MACE-MPA-0 (machine-learned potential) predicts that orthorhombic Mo3Al5 (Fmm2) has a softest optical mode frequency at q = 0 (negative if unstable) of 42.55 cm⁻¹.

r2SCAN predicts that FeRh4Ge3 (P4/mmm) (on the lattice of FeCo4Ge3) has a softest optical mode frequency at q = 0 (negative if unstable) of 84.43 cm⁻¹.

PBEsol gives trigonal CaInFeF6 (P312) a softest optical mode frequency at q = 0 (negative if unstable) of 52.77 cm⁻¹.

PBEsol gives tetragonal dimanganese boride (I4/mcm) (+2% biaxial strain in the (100) plane) a softest optical mode frequency at q = 0 (negative if unstable) of 215.9 cm⁻¹.

HSE06 gives tetragonal Zn2SnSiAs4 (I-42m) (at 0.5 GPa) a softest optical mode frequency at q = 0 (negative if unstable) of 71.02 cm⁻¹.

PBEsol predicts that orthorhombic In4NP3 (Pmm2) has a softest optical mode frequency at q = 0 (negative if unstable) of 57.27 cm⁻¹.

rigid-ion Morse (force field) gives Ruddlesden-Popper strontium orthotitanate (+1.5% biaxial strain in the (110) plane, other dimensions held) a softest optical mode frequency at q = 0 (negative if unstable) of 99.69 cm⁻¹.

SOGGA gives rhombohedral Sc2SbS (R-3m) a softest optical mode frequency at q = 0 (negative if unstable) of 166.2 cm⁻¹.

r2SCAN predicts that orthorhombic HfMoGe (Pnma) (+1.5% uniaxial strain along [010]) has a softest optical mode frequency at q = 0 (negative if unstable) of 86.22 cm⁻¹.

MACE-MPA-0 (machine-learned potential) predicts that cubic TiCrNiAl (F-43m) has a softest optical mode frequency at q = 0 (negative if unstable) of 192.2 cm⁻¹.

LDA gives hexagonal NbIrZn (P-6m2) a softest optical mode frequency at q = 0 (negative if unstable) of 36.77 cm⁻¹.

PBEsol predicts that orthorhombic AuCu2Ag (Pmmm) has a softest optical mode frequency at q = 0 (negative if unstable) of 81.67 cm⁻¹.